Computed values

Ti2NbTe in P4/mmm; r2SCAN; average interband ε₂ between 800 and 2500 nm: 39
Pd2PtAg in R-3m, #166; r2SCAN; average interband ε₂ between 800 and 2500 nm: 41
Pt3Ag5 in C2/m, #12; r2SCAN; average interband ε₂ between 800 and 2500 nm: 46
TiSbTe4 in C2/m; r2SCAN+rVV10; average interband ε₂ between 800 and 2500 nm: 19
ScRuGe in P-62m, #189; r2SCAN; average interband ε₂ between 800 and 2500 nm: 19
Ca2Mg in I4/mmm; r2SCAN; average interband ε₂ between 800 and 2500 nm: 19
LaNiAs2 in Cmcm; r2SCAN; average interband ε₂ between 800 and 2500 nm: 24
Sr2Pd3Sb2 in C2/m, #12; r2SCAN; average interband ε₂ between 800 and 2500 nm: 17
Hf3Zr3ZnSb2 in P-62m; r2SCAN; average interband ε₂ between 800 and 2500 nm: 27
ZrPtAl in P-62c, #190; r2SCAN; average interband ε₂ between 800 and 2500 nm: 29
Pt2Ag5 in C2/m, #12; r2SCAN; average interband ε₂ between 800 and 2500 nm: 35
MoIrZn in P4mm; r2SCAN; average interband ε₂ between 800 and 2500 nm: 35
Ba2Pd6ZnB in R-3m, #166; r2SCAN; average interband ε₂ between 800 and 2500 nm: 20
Ti2PtAs2 in P63/mmc; r2SCAN; average interband ε₂ between 800 and 2500 nm: 39
SrMnN3 in Cmcm, #63; r2SCAN; average interband ε₂ between 800 and 2500 nm: 16
Sr4PtN in C2/c, #15; r2SCAN; average interband ε₂ between 800 and 2500 nm: 18
BaAg2SnAs in I4mm, #107; r2SCAN+rVV10; average interband ε₂ between 800 and 2500 nm: 11
Ti3NiIr2GaAl2 in Amm2, #38; r2SCAN; average interband ε₂ between 800 and 2500 nm: 30
RhGe4P4 in P1, #1; r2SCAN; average interband ε₂ between 800 and 2500 nm: 11
ScZr4N in C2/c; r2SCAN; average interband ε₂ between 800 and 2500 nm: 33
MnRh2IrO8 in Cmmm, #65; r2SCAN+U; average interband ε₂ between 800 and 2500 nm: 15
ScPtAl4Ge2 in R-3m, #166; r2SCAN; average interband ε₂ between 800 and 2500 nm: 18
Ca5Pd2Sb in I4/mcm, #140; r2SCAN; average interband ε₂ between 800 and 2500 nm: 24
MgRu2B2 in P4/mbm, #127; r2SCAN; average interband ε₂ between 800 and 2500 nm: 31